Calculated properties

Calculations on OH adsorbed on the (111) face of iridium after preadsorption of 1.9 C5H4CH3 groups per nm² (1.61 nm² cell) with rev-vdW-DF2 (remark: this method missed its lab check on clean surfaces) yield a formation energy referenced to gas-phase H2O and H2 of 0.11 eV.
With r2SCAN, we obtain for interstitially incorporated C close to where the SiO2 film meets the 4H-SiC(11-20) substrate (2.2 Å into the amorphous SiO2 from interface 1, bonded to 1 O + 1 Si at charge +2, bonded to 1 O + 2 Si at charge -2, Fermi level at the VBM of 4H-SiC, against graphite) (remark: one site in one model; includes a wider rearrangement of the stack; the defect moves or rebonds away from this site; not checked against measurements) a formation energy (q = +2) of 4.74 eV.
With RPBE//rev-vdW-DF2, we obtain for RhCl(CO) adsorbed on Rh(111) (remark: the same calculation in rev-vdW-DF2 missed its lab check) an E_f [Rh(s)/CH4(g)/H2O(g)/HCl(g)/H2(g) references] of 1.13 eV.
Calculations on O-site F in amorphous In-Zn mixed oxide ([In]:[Zn] = 1:2) (at an O site originally bonded to Zn at 1.99 Å, In at 2.17 Å, In at 2.19 Å, In at 2.35 Å, Fermi level at the conduction band minimum, against ½F2 and ½O2) with r2SCAN (remark: a learned potential made the glass; not checked against measurements; one site in one model; in a larger cell the conduction band may take its electrons) yield a defect formation energy, q = -1 of 1.48 eV.
Calculations on O-site N in amorphous In-Ga mixed oxide ([In]:[Ga] = 1:1) (at an O site originally bonded to Ga at 2.02 Å, In at 2.09 Å, In at 2.17 Å, In at 2.33 Å, Fermi level at the conduction band minimum, against ½N2 and ½O2) with HSE06 (relaxed in HSE06) (remark: a learned potential made the glass; not checked against measurements, and a related check on crystals missed; one site in one model) yield a defect formation energy, q = +1 of 6.05 eV, a defect formation energy, q = 0 of 4.82 eV and a defect formation energy, q = -1 of 3.05 eV.
With r²SCAN+rVV10//rev-vdW-DF2, we obtain for CH2C(CH2)C(CH2)CH2 adsorbate on Ru/Si-terminated RuSi(110) in the CsCl structure (remark: the same calculation in rev-vdW-DF2 missed its lab check) a formation energy referenced to gas-phase CH4 and H2 of 6.58 eV.
Calculations on Hf(HN(CH3)2)(NH2)Cp adsorbed on Hf/N-terminated HfN(100) with r²SCAN+rVV10//rev-vdW-DF2 (remark: the same calculation in rev-vdW-DF2 missed its lab check; the program warned about an electronic state) yield a ΔEf [Hf(s), CH4(g), NH3(g), H2(g) reference] of 4.74 eV.
Calculations on CHCCH adsorbed on Ni/Si-terminated NiSi(111) with r²SCAN+rVV10//rev-vdW-DF2 (remark: the same calculation in rev-vdW-DF2 missed its lab check) yield a formation energy referenced to gas-phase CH4 and H2 of 3.44 eV.
With optB88-vdW//rev-vdW-DF2, we obtain for the BO adsorbate on Mo(321) (remark: the same calculation in rev-vdW-DF2 missed its lab check) a formation energy E_f with respect to gaseous BH3, H2O and H2 of -3.15 eV.
Calculations on nitrogen substituting for oxygen in amorphous InGaZnO4 generated with a cooling rate of 3 K/ps (at an O site originally bonded to Ga at 1.88 Å, Zn at 2.02 Å, Zn at 2.10 Å, In at 2.29 Å, Fermi level at the conduction band minimum, against ½N2 and ½O2) with HISS (remark: a learned potential made the glass; not checked against measurements, and a related check on crystals missed; one site in one model) yield a defect formation energy, q = -1 of 3.47 eV.
With HSE06, we obtain for a near-interfacial H_i defect in a heterostructure of HfO2/SiO2 on Si0.75Ge0.25(001) epitaxially strained to Si (0.7 Å into the amorphous SiO2 from interface 4, the lower (001) face of Si0.75Ge0.25 against SiO2, bonded to 1 O at charge +1, bonded to 1 Si at charge -1, Fermi level at the VBM of Si0.75Ge0.25, against H2 molecules) (remark: one site in one model; its depth differs with its charge; not checked against measurements) a formation energy (q = +1) of 0.20 eV.
Calculations on MoCp adsorbed on Si-terminated Mo3Si(110) with RPBE//rev-vdW-DF2 (remark: the same calculation in rev-vdW-DF2 missed its lab check) yield a formation energy referenced to solid Mo and gas-phase CH4 and H2 of 5.47 eV.
With HSE06 (relaxed in HSE06), we obtain for F at an interstitial site in amorphous In-Zn oxide (In:Zn = 1:3 at. ratio) (at a site where it rests at charge -1 as a fluoride ion, with F bonded to Zn at 2.03 Å, Zn at 2.09 Å, Zn at 2.26 Å, Fermi level at the conduction band minimum, against ½F2) (remark: a learned potential made the glass; not checked against measurements; one site in one model) a defect formation energy, q = -1 of -3.03 eV.
With rev-vdW-DF2, we obtain for CHNH2/θ-CuAl2(001) (Al-terminated) (remark: this method missed its lab check) a formation energy E_f with respect to gaseous CH4, NH3 and H2 of 0.32 eV.
Calculations on N adatom on Co/Si-terminated CoSi(100) with optB88-vdW//rev-vdW-DF2 (remark: the same calculation in rev-vdW-DF2 missed its lab check) yield a formation energy referenced to gas-phase NH3 and H2 of 0.69 eV.
Calculations on Ti(N(CH3)2)2(NH)Cl2 adsorbed on N/Ti-terminated TiN(100) with rev-vdW-DF2 (remark: this method missed its lab check) yield an E_f [Ti(s)/CH4(g)/NH3(g)/HCl(g)/H2(g) references] of -3.70 eV.
With HISS, we obtain for interstitial O in non-crystalline In2O3 (at a site where it rests at charge 0 as a peroxide ion, with O bonded to In at 2.17 Å, In at 2.46 Å, In at 2.46 Å, and O bonded to In at 2.12 Å, In at 2.22 Å, Fermi level at the conduction band minimum, against ½O2) (remark: a learned potential made the glass; not checked against measurements, and a related check on crystals missed; a single hole may be bound too weakly; one site in one model; includes a lasting rearrangement of the glass) a defect formation energy, q = -1 of 0.68 eV.
Calculations on AlHCp adsorbed on Al/Sc-terminated Al3Sc(111) with r²SCAN+rVV10//rev-vdW-DF2 (remark: the same calculation in rev-vdW-DF2 missed its lab check) yield a formation energy referenced to solid Al and gas-phase CH4 and H2 of 5.35 eV.
With HSE06, we obtain for a single oxygen vacancy near the interface between (100)-oriented orthorhombic Hf0.5Zr0.5O2 and the amorphous SiO2 beneath it (1.8 Å into the orthorhombic Hf0.5Zr0.5O2 from interface 1, at a site bonded to 2 Hf + 1 Zr, Fermi level at the VBM of orthorhombic Hf0.5Zr0.5O2, against O2 molecules) (remark: one site in one model; not checked against measurements) a formation energy (q = +1) of 2.41 eV, a formation energy (q = 0) of 6.39 eV, a formation energy (q = -1) of 11.65 eV and a formation energy (q = -2) of 16.68 eV.
Calculations on Ru(CH3C(O)CHC(CH2)O)(acac)2 adsorbed on Ru(0001) (acac: acetylacetonate) with optB88-vdW//rev-vdW-DF2 (remark: the same calculation in rev-vdW-DF2 missed its lab check; close to its periodic image, so may depend on the cell's size) yield a ΔEf [Ru(s), CH4(g), H2O(g), H2(g) reference] of 12.24 eV.
With HSE06, we obtain for an O vacancy holding two H in amorphous In-Zn oxide (In:Zn = 1:1) (mean over sites, Fermi level at the conduction band minimum, against ½O2 and ½H2) (remark: a learned potential made the glass; not checked against measurements) a defect formation energy, q = +2 of 1.74 eV and a defect formation energy, q = 0 of 3.91 eV.
With r²SCAN+rVV10//rev-vdW-DF2, we obtain for AlH(CH2CHCH2) on the mixed aluminum/rhodium-terminated RhAl (110) surface (remark: the same calculation in rev-vdW-DF2 missed its lab check) a formation energy referenced to solid Al and gas-phase CH4 and H2 of 1.33 eV.
Calculations on the CH2NH2 adsorbate on Co(0001) with optB88-vdW//rev-vdW-DF2 (remark: the same calculation in rev-vdW-DF2 missed its lab check) yield a formation energy E_f with respect to gaseous CH4, NH3 and H2 of 0.63 eV.
Calculations on Al(CH3O)/Al3Ta(110) (Al-terminated) with rev-vdW-DF2 (remark: this method missed its lab check) yield a ΔEf [Al(s), CH4(g), H2O(g), H2(g) reference] of 0.12 eV.
With optB88-vdW//rev-vdW-DF2, we obtain for Ni(CH3N(CH3)CH2CHN(CH3)CH3)Cl2/NiAl(110) (Al/Ni-terminated) (remark: the same calculation in rev-vdW-DF2 missed its lab check; some starts fell apart, so it may be short-lived) an E_f [Ni(s)/CH4(g)/NH3(g)/HCl(g)/H2(g) references] of 2.94 eV.
With HSE06, we obtain for interstitial hydrogen near the interface between Al2O3 and Si(001) (6.4 Å into the amorphous Al2O3 from interface 2, the lower (001) face of Si against Al2O3, bonded to 1 O at charge +1, bonded to 2 Al at charge -1, Fermi level at the VBM of Si, against H2 molecules) (remark: one site in one model; not checked against measurements) a formation energy (q = +1) of -0.33 eV and a formation energy (q = -1) of 1.50 eV.
With r²SCAN+rVV10//rev-vdW-DF2, we obtain for TaCpN(CO) adsorbed on N-terminated ε-TaN(10-11) (remark: the same calculation in rev-vdW-DF2 missed its lab check) an E_f [Ta(s)/CH4(g)/H2O(g)/NH3(g)/H2(g) references] of 3.92 eV.
Calculations on fluorine interstitial (F_i) in a-In-Ga-Zn-O with In:Ga:Zn = 10:1:1 (at a site where it rests at charge -1 as a fluoride ion, with F bonded to Zn at 2.05 Å, In at 2.33 Å, In at 2.35 Å, Fermi level at the conduction band minimum, against ½F2) with HISS (remark: a learned potential made the glass; not checked against measurements; one site in one model) yield a defect formation energy, q = -1 of -3.22 eV.
With r²SCAN+rVV10//rev-vdW-DF2, we obtain for the CH3N(CH2)NH2 adsorbate on W(110) (remark: the same calculation in rev-vdW-DF2 missed its lab check) a formation energy E_f with respect to gaseous CH4, NH3 and H2 of 1.45 eV.
Calculations on interstitial hydrogen near the interface between Si3N4 and Si(001) (0.3 Å into the Si from interface 2, bonded to 1 N at charge +1, bonded to 1 Si at charge -1, Fermi level at the VBM of Si, against H2 molecules) with HISS (remark: one site in one model; not checked against measurements) yield a formation energy (q = +1) of -0.59 eV and a formation energy (q = -1) of 0.94 eV.
With HISS, we obtain for interstitial H near the interface of HfO2/SiO2 on Si(110) (2.7 Å into the amorphous SiO2 from interface 3, the second interface of SiO2 with HfO2, bonded to 1 O at charge +1, bonded to 1 Hf at charge -1, Fermi level at the VBM of Si, against H2 molecules) (remark: one site in one model; its depth differs with its charge; not checked against measurements) a formation energy (q = +1) of -0.04 eV and a formation energy (q = -1) of 2.45 eV.
With rev-vdW-DF2, we obtain for cyclo[CH(SiH2)CHCHCHCH] adsorbed on Si-terminated Mo5Si3(110) (remark: this method missed its lab check) a formation energy E_f with respect to gaseous SiH4, CH4 and H2 of 3.89 eV.